First-principles data

At the HSE06 + SOC level, the Ge/In0.3125Ga0.6875As0.625P0.375 heterojunction, strained to GaAs (110) shows a ΔEv (Ge relative to In0.3125Ga0.6875As0.625P0.375) of 0.622 eV, a calculated Eg(Ge) of 0.711 eV and a calculated Eg(In0.3125Ga0.6875As0.625P0.375) of 1.34 eV. According to a dielectric-dependent hybrid + SOC, β-Al0.25Ga1.75O3/β-Al1.5Ga0.5O3 on β-Al0.5Ga1.5O3(001) (remark: this method failed a lab check: barrier for holes) has a ΔEv (β-Al0.25Ga1.75O3 relative to β-Al1.5Ga0.5O3) of 0.274 eV.